Co2NiPdSi3Ge (Pm, no. 6), SL with (m, n) = (2, 2) by DFT-PBE => density of states N(E) averaged over approximately EF ± 0.4 eV 0.384 states/eV per atom
MoNiCuIr (Pmmm, no. 47) by PET-OMat-S (machine-learned potential) => Debye characteristic temperature from elastic data 336.4 K